Computed values

MACE-MPA-0 (machine-learned potential) gives Cs2Cu2ZrTe4 [C222] a formation enthalpy of -0.71 eV atom⁻¹.
PET-OMat-S (machine-learned potential) predicts that CuErGe [P6₃/mmc, hexagonal] has a bulk modulus of 92 GPa.
r2SCAN meta-GGA gives Sr₆CTeCl₆ [P4/mmm, tetragonal] a C44 of 13.01 GPa, a Poisson's ratio from the Hill-averaged bulk and shear moduli of 0.249, a longitudinal sound velocity vl (polycrystalline) of 4.276 km/s, a transverse sound velocity vt of the polycrystalline aggregate of 2.471 km/s and a θD from elastic constants of 258.5 K.
HSE06 hybrid DFT predicts that Ni₄CuCo₃ [Cm, monoclinic] (+3% isotropic strain within the (001) plane) (remark: doubtful: the cells may be in different spin or electronic states, so their differences needn't come from the stated change) has a magnetic moment per atom of 1.16 μB per atom.
HISS+SOC predicts that SnAu₂SbBi₂ [Cm, monoclinic] (remark: doubtful: the k-mesh, or the interpolation on it, may be too coarse) has a density of electronic states g(E) within roughly 0.2 eV on either side of the Fermi level of 0.284 states/eV per atom.
GGA-PBEsol gives Pd₇Mo [P6̄m2, hexagonal] an average volume per atom of 14.6 Å3/atom.
SevenNet-0 (machine-learned potential) gives Co2Ga3 [P-3m1] (-1% uniaxial strain along [0001]) an average volume per atom of 13.6 Å3/atom.
SCAN gives MnLi₄Te₄ [I4̄2m, tetragonal] a density of electronic states g(E) within roughly 0.2 eV on either side of the Fermi level of 0.347 states/eV per atom, a spin polarization near EF of 99.79 % and a highest spin magnetic moment among all atomic sites of 3.793 μ_B.
GFN1-xTB (tight binding) gives SnSi₇C₈ [R3m, rhombohedral] (+1% isotropic strain within the (0001) plane) an average electron effective mass of 0.76 m_0.
optB88-vdW gives ZnCuBaGe₂ [I4̄m2, tetragonal] an average volume per atom of 21.2 Å3/atom.
HISS predicts that ScIrAl [P-62m] has a density of electronic states g(E) within roughly 0.2 eV on either side of the Fermi level of 0.445 states/eV per atom.
GGA-PBEsol gives Al₂MnBa₂O₆ [R3̄m, rhombohedral] a formation enthalpy of -2.43 eV atom⁻¹.
GGA-PBEsol gives ZnHg₂CdTe₄ [I4̄, tetragonal] (+1.6% isotropic strain within the (001) plane) an average volume per atom of 33.0 Å3/atom.
SevenNet-l3i5 (machine-learned potential) gives CuKCs₄O₂S [P4/mmm, tetragonal] a C44 of 4.72 GPa, a Poisson's ratio from the Hill-averaged bulk and shear moduli of 0.341, a longitudinal sound velocity vl (polycrystalline) of 2.896 km/s, a transverse sound velocity vt of the polycrystalline aggregate of 1.421 km/s and a θD from elastic constants of 145.4 K.
HISS predicts that WCo2 [C2/m] (at 6 GPa) has a computed electronic band gap of 0.00 eV.
DFT-LDA gives HgPtVLi [F4̄3m, cubic] a computed direct gap Eg,dir of 0.507 eV.